transition-state theory on RPBE//r2SCAN+rVV10 gives the reaction CH3* + H* → CH4(g) (recombinative desorption) at an atom of a step's edge and the lower terrace's nearest (Si-CH3 and C-H) on otherwise H-terminated 4H-SiC(000-1) with bilayer steps (2.62 nm² surface cell) (remark: r2SCAN+rVV10 missed its lab check on barriers; a state with two lone dangling bonds may have a lower, spin-polarized form) a log10 of the rate constant of crossing the barrier in s⁻¹ (1100 °C) of 2.6, a log10 of the rate constant of crossing the barrier in s⁻¹ (1350 °C) of 4.3 and a log10 of the rate constant of crossing the barrier in s⁻¹ (1600 °C) of 5.6.

r2SCAN+rVV10 predicts that an inhibitor layer of aniline (bound by aniline → aniline*) on bare (111) face of iridium (1.59 nm² slab cell, inhibitor loading 0.6 molecules/nm²) has a mean length of the N-Ir bonds to the surface of 2.20 Å, a mean length of the C-Ir bonds to the surface of 2.18 Å, a mean Bader charge of a molecule's largest adsorbed fragment of -0.04 e and a change in the cell's dipole moment from the uninhibited surface (positive if its positive end points outward) of 1.07 e Å.

r2SCAN+rVV10 predicts that aluminum-doped tetragonal HfO2 (space group P42/nmc) with Al on 6.25% of its cation sites and compensating vacancies on 1.56% of its O sites (lattice-matched to the polar phase's (111) plane under +3% biaxial strain, own minimum-energy orientation, cation disorder from a single Hf30Al2O63 SQS) (remark: the tetragonal cell is distorted, and is tetragonal only on average) has a mean Bader charge of Al of 2.58 e, a mean Bader charge of Hf of 2.73 e and a mean Bader charge of O of -1.38 e.

ωB97M-V//r2SCAN+rVV10 with a CCSD(T) cluster correction predicts that the reaction N-H* + Si2H6 → N-SiH3* + SiH4 (first ligand exchange) on NH2/NH-terminated β-Si3N4(0001) (6.0 NH2 nm⁻², 6.0 NH nm⁻²) (1.50 nm² surface cell) (remark: r2SCAN+rVV10 missed its lab check on barriers) has an activation barrier (from the adsorbed state) of 1.50 eV, a transition-state energy (relative to the separated reactants) of 1.08 eV, a reverse barrier (from the adsorbed products) of 2.14 eV and an overall barrier (largest rise from any state to a later one, desorption included) of 1.50 eV.